DFT results

With PET-MAD-S 1.6 (machine-learned potential), we obtain for AlGaNP [P3m1] (remark: without LO-TO splitting) a highest zone-center phonon of 677 cm⁻¹.
With r2SCAN meta-GGA, we obtain for a Ga-for-Si substitution (next to 6 Ti) in C₂SiTaTi₂ [P3m1] (25% Ga substitution) a density of states within about 0.4 eV of the Fermi level of 0.334 states/eV per atom.
With PBE+D3(BJ), we obtain for a 2D form of SSeW [Cm] (2L) a mean distance to the nearest neighbour of 2.451 Å, a height between the outermost atoms of 9.619 Å and a mean spacing of the layers of 6.221 Å.
Calculations on MoSe₄Ta [Pmmn] with PBE+D3(BJ) yield a formation energy of -0.7 eV per atom.
With DFT (PBE), we obtain for B1 lutetium nitride(001) surface (film 7.0 angstroms in thickness) (remark: doubtful: it includes the strain energy of another functional's geometry) a surface energy of 1.2 J/m².
With HSE06 hybrid DFT, we obtain for S₃SeTeZn₅(100) surface [Imm2] (film 5.9 angstroms in thickness) a calculated band gap of 2.2 eV.
Calculations on a Sn-for-Al substitution (next to 6 Al and 8 Ru) in Al₃Ru₂ [I4/mmm] (1 out of 15) with MACE-MPA-0 (machine-learned potential) yield a substitution energy of 1.3 eV.
Calculations on Ga substituting for Sn in NbSnS2 [P63/mmc] (1 in 8) with DFT (PBE) yield a density of states within about 0.4 eV of the Fermi level of 0.360 states/eV per atom.
With DFT (PBEsol), we obtain for an Au-for-Mg substitution in CdMgO₆Sn₂ [R3] (1 out of 4) a net spin moment of the cell of 0.999 μB and a largest spin moment on one atom of 0.505 μB.
With DFT (PBEsol), we obtain for the (010) surface of HfGe2 [Cmcm] (22.1 Å film) a surface energy of 1.4 J/m².
With PBE+D3(BJ), we obtain for a 2D form of GaInS₂ [R3m] (2L) a hole mass (harmonic mean over directions) of 3.601 m_e.
With PET-MAD-S 1.6 (machine-learned potential), we obtain for Cd6S4TeSe [Cm] an elastic Debye temperature of 257.0 K.
Calculations on a 2D form of bulk Janus 3R-MoSSe (2L) with PET-OMAD-S+D3(BJ) (machine-learned potential) yield a cleavage energy of 0.9 J/m².
With DFT (PBE), we obtain for Cd2AlIn3O8 [R-3m] a formation energy of -1.7 eV per atom.
With MACE-MPA-0 (machine-learned potential), we obtain for Ge₇Si₅ [R3] an elastic constant C44 of 41.08 GPa, a Poisson's ratio (Hill average) of 0.257 and a Vickers hardness (empirical estimate) of 7.049 GPa.
With DFT (PBEsol), we obtain for Br₂F₂LiSb [Pmn2₁] a volume of 20 Å³ per atom.